Calculations on Ca2HgUS6 [R3] with r2SCAN+rVV10 yield an energy separation between the two highest valence bands of 0.00 eV.
Calculations on YCuSnSe3 [P21/m] with r2SCAN yield an energy separation between the two highest valence bands of 0.00 eV.